{"compound": "FeIn(AsO4)2", "space_group": "I-4m2", "system": "(100) surface, ending in 2 O over FeInAs2O4, from the bulk band edges", "method": "hybrid DFT (HSE06)", "IP [eV]": 9.34}
{"compound": "(001) FeNiAl2 surface", "space_group": "P4/mmm, no. 123", "system": "top layer half a layer of Al, then FeNi", "method": "DFT (r2SCAN)", "mean tensile surface stress (τ_11 + τ_22)/2 [N/m]": 2.8}
{"compound": "(100) CuNbO3F surface", "space_group": "P-1, no. 2", "system": "top layer F, then CuNbO2", "method": "DFT (r2SCAN)", "surface energy σ [J/m2]": 0.67}
{"compound": "Ca3WO6", "space_group": "R-3", "system": "Ni on W's site, site 3a at 0 0 0", "method": "hybrid DFT (HSE06)", "(−/+) level relative to the valence band maximum [eV]": 1.40, "(−/+) level's depth below the conduction band minimum [eV]": 3.48, "(2−/−) level relative to the valence band maximum [eV]": 1.63, "(2−/−) level's depth below the conduction band minimum [eV]": 3.24, "(3−/2−) level relative to the valence band maximum [eV]": 3.82, "(3−/2−) level's depth below the conduction band minimum [eV]": 1.05}